Computed values

PBEsol+DMFT gives intermetallic V<sub>2</sub>Pd<sub>3</sub>Au<sub>3</sub> (space group #69) a largest lasting moment of a d shell in the paramagnet of 2.854 μB and a largest instantaneous moment of a d shell of 3.108 μB. DFT-PBEsol gives the intermetallic Mg<sub>4</sub>CuZn(100) surface (space group #97) (16.4 Å film) a work function of 3.52 eV. hybrid DFT (HSE06) gives the (001) surface of NbNi3 (space group Pmmn) (4.5 Å film) a density of states within about 0.2 eV of the Fermi level of 0.656 states/eV per atom. r2SCAN+rVV10 gives ordered Ba<sub>0.5</sub>Sr<sub>0.5</sub>Cd<sub>2</sub> (space group #216) (remark: doubtful: it includes the strain energy of another functional's geometry) a formation energy of -0.32 eV per atom. DFT (r2SCAN) predicts that a neutral Al vacancy defect (VAl) (site 1 of 3) in intermetallic Sr<sub>2</sub>Zn<sub>3</sub>InAl<sub>4</sub> (space group #115) (30-atom cell) has a mean outward shift of the defect site's first shell of neighbours of -0.028 Å and a largest shift of a host atom of 0.118 Å. r2SCAN+D3(BJ) gives a neutral S vacancy (site 5 of 5) in TaW3S5Se3 (space group Cm) (24-atom cell) a density of states within about 0.4 eV of the Fermi level of 0.310 states/eV per atom. mBEEF predicts that neutral Pt on the Pd site (PtPd) in intermetallic MgPt<sub>4</sub>Pd<sub>4</sub> (space group #139) (27-atom cell, from the pure elements) (remark: doubtful: it includes the strain energy of another functional's geometry) has a formation energy of -0.05 eV. DFT (r2SCAN) gives the intermetallic VPt<sub>4</sub>Pd<sub>2</sub>(001) surface (space group #12) (12.2 Å film) a work function of 5.17 eV.